Calculated properties

[LAK on r2SCAN geometries] amorphous In-Ga-O with In:Ga = 1:5, Ga atom (bonded to 5 O at 1.90 to 1.96 Å), quenched structure 8, no defects (remark: such values missed their lab check; a learned potential made the glass): ⁷¹Ga C_Q = 14.7 MHz
[HSE06 on r2SCAN geometries] a-In–Ga–Zn–O with cation ratio In:Ga:Zn = 1:4:1, Ga atom (neighbours O at 1.82, 1.86, 1.87 and 1.91 Å; nearest metal In at 3.16 Å; 2.28 Å from the defect) at an O vacancy (charge +2; the missing O was bonded to 2 Ga and 1 Zn; nearest metals Zn at 2.0 Å, Ga at 2.3 Å, Ga at 2.6 Å, In at 3.0 Å and Ga at 3.7 Å) (remark: such values missed their lab check; a learned potential made the glass; includes a lasting rearrangement of the glass): ⁷¹Ga C_Q = 11.6 MHz, asymmetry parameter of the nuclear quadrupole interaction = 0.30
[r2SCAN with semicore states] amorphous In-Ga-O with In:Ga = 1:2, Ga atom (bonded to 6 O at 1.88 to 2.20 Å), quenched structure 7, no defects (remark: such values missed their lab check; a learned potential made the glass): ⁷¹Ga C_Q = 15.2 MHz
[r2SCAN] a-In–Ga–Zn–O with cation ratio In:Ga:Zn = 2:3:1, Ga atom (bonded to 4 O; 3.90 Å from the defect) at interstitial H (charge -1; as a hydroxyl; nearest metals In at 2.6 Å, Ga at 2.8 Å, In at 2.9 Å, Ga at 3.0 Å and In at 3.1 Å) (remark: such values missed their lab check; a learned potential made the glass; metals trap two of the electrons, and in HSE06 such forms are almost never as stable as charge +1; includes a lasting rearrangement of the glass): ⁷¹Ga C_Q = 14.2 MHz, asymmetry parameter of the nuclear quadrupole interaction = 0.31
[HSE06 on r2SCAN geometries] amorphous Ga-Zn-O with Ga:Zn = 2:1, Ga atom (bonded to 4 O; 3.47 Å from the defect) at interstitial H (charge -1; as a hydroxyl; nearest metals Ga at 2.5 Å, Ga at 2.5 Å, Ga at 2.6 Å, Ga at 3.0 Å and Ga at 3.1 Å) (remark: such values missed their lab check; a learned potential made the glass; metals trap two of the electrons; includes a lasting rearrangement of the glass; the sign means little, as η is near 1): ⁷¹Ga C_Q = -14.8 MHz
[r2SCAN] amorphous Ga2O3, Ga atom (bonded to 4 O; 3.15 Å from the defect) at an O vacancy (charge +2; the missing O was bonded to 2 Ga; nearest metals Ga at 2.5 Å, Ga at 2.9 Å, Ga at 3.2 Å, Ga at 3.4 Å and Ga at 3.6 Å) (remark: such values missed their lab check; a learned potential made the glass; includes a lasting rearrangement of the glass): ⁷¹Ga C_Q = 24.8 MHz, asymmetry parameter of the nuclear quadrupole interaction = 0.84
[LAK on r2SCAN geometries] amorphous Ga-Zn-O with Ga:Zn = 5:1, Ga atom (bonded to 5 O at 1.84 to 2.12 Å), quenched structure 5, no defects (remark: such values missed their lab check; a learned potential made the glass): ⁷¹Ga C_Q = -23.8 MHz
[r2SCAN] a-In–Ga–Zn–O with cation ratio In:Ga:Zn = 3:2:1, Ga atom (bonded to 4 O; 3.35 Å from the defect) at an O vacancy (charge 0; the missing O was bonded to 2 In and 1 Ga; nearest metals In at 1.7 Å, In at 1.9 Å, Ga at 2.6 Å, Ga at 3.1 Å and Ga at 3.4 Å) (remark: such values missed their lab check; a learned potential made the glass): ⁷¹Ga C_Q = -22.6 MHz, asymmetry parameter of the nuclear quadrupole interaction = 0.54